First-principles data

B diffusion in bulk Ru was studied in DFT (r2SCAN) (remark: this method missed its lab check), where its migration barrier of the interstitial B equals 1.75 eV. B diffusion along the Σ13 (431)[-111] symmetric tilt grain boundary in bcc W was studied in RPBE (remark: the same calculation in r2SCAN missed its lab check), where its migration barrier of the interstitial B (along [-111]) equals 0.90 eV and its migration barrier of the interstitial B (along [2-57]) equals 2.90 eV. Within DFT (r2SCAN), B migration along the Σ5 (210)[001] symmetric tilt grain boundary in fcc Cu (remark: this method missed its lab check) is found to have a migration barrier of the interstitial B (along [001]) of 1.02 eV.